First-principles data

With r2SCAN+rVV10//rev-vdW-DF2, we obtain for the reaction Ru(Me-amd)2(CO)2* → Ru(Me-amd)2(CO)* + CO* on Ru(0001) precovered with 5.0 O per nm² (1.59 nm² cell, Me-amd: N,N'-dimethylacetamidinate) (remark: the same calculation in rev-vdW-DF2 missed its lab check on clean surfaces' barriers; the clean surface was searched harder than the layer) a change in apparent activation energy relative to the clean surface, both measured from the gas phase of 1.15 eV.